r²SCAN predicts that rhombohedral Sr₃Sc₄O₉ (R3) (remark: signs depend on the cell's orientation) has an electro-optical coefficient r33 of -5.13 pm/V, an electro-optical coefficient r11 of 0.87 pm/V, an electro-optical coefficient r13 of -0.69 pm/V, an electro-optical coefficient r22 of 0.39 pm/V, an electro-optical coefficient r41 of -0.23 pm/V and an electro-optical coefficient r51 of 0.12 pm/V.
r²SCAN predicts that Sr3CaHf4O12 (Pm) (remark: signs depend on the cell's orientation) has an electro-optical coefficient r21 of 0.27 pm/V, an electro-optical coefficient r23 of -0.25 pm/V, an electro-optical coefficient r51 of -0.08 pm/V and an electro-optical coefficient r33 of -0.07 pm/V.
r²SCAN and r²SCAN+rVV10 predicts that Ge2P2S6 (Pc) (remark: signs depend on the cell's orientation) has an electro-optical coefficient r21 of -10.7 pm/V, an electro-optical coefficient r11 of -7.46 pm/V, an electro-optical coefficient r62 of -3.51 pm/V, an electro-optical coefficient r33 of -3.26 pm/V, an electro-optical coefficient r23 of 2.33 pm/V and an electro-optical coefficient r51 of -1.84 pm/V.
r²SCAN predicts that triclinic Sc₁₁Nb₃O₂₄ (P1) (remark: signs depend on the cell's orientation) has an electro-optical coefficient r21 of 0.70 pm/V, an electro-optical coefficient r11 of -0.68 pm/V, an electro-optical coefficient r41 of -0.57 pm/V, an electro-optical coefficient r61 of 0.48 pm/V, an electro-optical coefficient r31 of -0.33 pm/V and an electro-optical coefficient r42 of -0.29 pm/V.
r²SCAN gives orthorhombic SrLa₃MgAlO₈ (Amm2) (remark: signs depend on the cell's orientation) an electro-optical coefficient r42 of 3.78 pm/V, an electro-optical coefficient r33 of -2.79 pm/V, an electro-optical coefficient r23 of 2.78 pm/V, an electro-optical coefficient r13 of 1.77 pm/V and an electro-optical coefficient r51 of 0.15 pm/V.
r²SCAN and r²SCAN+rVV10 gives BiAlSe3 (Ama2) (remark: signs depend on the cell's orientation) an electro-optical coefficient r42 of -2.94 pm/V, an electro-optical coefficient r51 of 2.73 pm/V, an electro-optical coefficient r23 of -2.65 pm/V, an electro-optical coefficient r33 of -1.27 pm/V and an electro-optical coefficient r13 of 0.81 pm/V.
r²SCAN predicts that orthorhombic ZnGaON (Pmc2₁) (remark: signs depend on the cell's orientation) has an electro-optical coefficient r33 of 2.10 pm/V, an electro-optical coefficient r23 of -0.81 pm/V, an electro-optical coefficient r42 of -0.78 pm/V, an electro-optical coefficient r13 of -0.22 pm/V and an electro-optical coefficient r51 of 0.20 pm/V.
r²SCAN gives Mg4B6O12S (I-43m) (remark: signs depend on the cell's orientation) an electro-optical coefficient r41 of -0.03 pm/V.